First-principles data

Compound & Symmetry & Case & Theory & Remark & Result \\
\hline
C & Fd-3m & Mn on C's site, charge +1, spin 1, about C3v symmetry, nucleus: C with 4 C at 1.54 to 1.55 Å, 2.97 Å from the atom with the most spin, mean of 12 alike & PBEsol on HSE06 geometries & - & ¹³C isotropic hyperfine parameter a$_{iso}$ -0.82 MHz; dipolar ¹³C hyperfine coupling constant T (A∥ = a$_{iso}$ + 2T) 0.80 MHz; spin density integrated over the atom's Voronoi cell -0.001 electrons \\
4H-SiC & - & Pt$_\text{Si}$, 4H polytype, charge -2, spin 1, on the hexagonal site of Si, about C3v symmetry, nucleus: C with 4 Si at 1.86 to 1.90 Å, 4.78 Å from the atom with the most spin, mean of 3 alike & hybrid DFT (HSE06) & the ground state is unsure & ¹³C isotropic hyperfine parameter a$_{iso}$ 1.87 MHz; dipolar ¹³C hyperfine coupling constant T (A∥ = a$_{iso}$ + 2T) 0.28 MHz; spin density integrated over the atom's Voronoi cell 0.004 electrons; p contribution to the site's PAW-sphere spin magnetisation 0.002 electrons \\